Computed values

Within SevenNet-0 (machine-learned potential), BaSrZrSnO6 (Pmmm) is found to have a formation energy from the elements of -2.75 eV atom⁻¹.